First-principles data

formula  space group  system  method  workfunction [eV]
Ca3Zn8  Immm  (010) slab, top layer Ca3Zn8, then Ca3Zn8  DFT-r2SCAN  3.60
Cu3PO4 (copper(I) phosphate)  I-42m  (101) slab, top layer Cu, then O  DFT-r2SCAN  5.05
Zr3Te4  C2/m  (40-1) slab, top layer Te, then Zr and Zr  r2SCAN+rVV10  3.59
Ru2AlSn  Fm-3m  (110) slab, top layer Ru2AlSn, then Ru2AlSn  DFT-r2SCAN  4.65
tetragonal pentavanadium trisilicide  -  (101) slab, top layer V, then Si  DFT-r2SCAN  4.30
ZrAg2  I4/mmm  (101) slab, top layer Zr, then Ag  DFT-r2SCAN  3.50
SmCoIn5  P4/mmm  (100) slab, top layer 3 In, then SmCoIn2  DFT-r2SCAN  4.38
CaNiGa6  P4/mmm  (102) slab, top layer Ga, then 2 Ga  DFT-r2SCAN  4.32
Mn3Fe3Ga2  Pmmm  (001) surface, ending in MnFe over MnGa  DFT-r2SCAN  4.27
V3AlC2  P63/mmc  (10-11) slab, top layer Al (out of VAlC), then V, VC (out of VAlC), V, C, AlC (out of VAlC) and V  DFT-r2SCAN  4.27
Fe2MnGa  P4/mmm  (111) slab, top layer Fe2MnGa, then Fe2MnGa  DFT-r2SCAN  4.55
SrRu3O9  P21/m  (021) surface, ending in 2 O over O  DFT-r2SCAN  6.17
Hf5Si3N  P63/mcm  (0001) slab, top layer Hf2N, then Hf3Si3  DFT-r2SCAN  2.76
TaW  Cm  (11-2) slab, top layer TaW, then TaW  DFT-r2SCAN  4.81
AgCr2Te4  Fd-3m  (111) slab, top layer a half-occupied layer of Cr, then Ag  r2SCAN+rVV10  4.79
YIrSi2  Immm  (001) slab, top layer YSi2, then 2 Ir  DFT-r2SCAN  3.52
NbIr  P4/mmm  (001) slab, top layer Ir, then Nb  DFT-r2SCAN  4.59
BaSrMg2  Fm-3m  (100) slab, top layer BaSr, then 2 Mg  DFT-r2SCAN  2.55
Ba6NiPd  P-31c  (0001) slab, top layer 3 Ba, then Pd  DFT-r2SCAN  2.44
Zr4CuO2  Cmcm  (001) slab, top layer a half-occupied layer of Zr, then O  DFT-r2SCAN  3.21
V2C (divanadium carbide)  Pnma  (101) slab, top layer V, then V and V  DFT-r2SCAN  3.80
antiperovskite Co3InN  -  (110) slab, top layer a half-occupied layer of Co, then CoInN  DFT-r2SCAN  4.44
GdCuAs2  P4/nmm  (102) slab, top layer CuAs, then Gd  DFT-r2SCAN  3.92
Y3InO  Ama2  (011) slab, top layer a half-occupied layer of Y, then In  r2SCAN+rVV10  3.49
Mn3FeB4  Pm  (001) slab, top layer Mn, then B, B and Fe  DFT-r2SCAN  3.52
ZrIr3B4  P63/m  (11-20) surface, ending in B over Ir  DFT-r2SCAN  4.93
Ce3Tl5  Cmcm  (110) slab, top layer a half-occupied layer of Tl, then Ce  DFT-r2SCAN  3.60
Sc4PtAg2In  R-3m  (0001) slab, top layer a half-occupied layer of Ag, then Sc  DFT-r2SCAN  3.07
rock-salt YP  Fm-3m  (100) surface, ending in YP over YP  DFT-r2SCAN  4.05
Hg2Cd  I4/mmm  (101) slab, top layer Cd, then Hg  DFT-r2SCAN  3.98
NdMnGeH  P4/nmm  (001) surface, ending in half a plane of H over Nd  DFT-r2SCAN  3.39
Sc3PdPt2In3  P-62m  (10-10) slab, top layer ScPdIn, then In  DFT-r2SCAN  4.08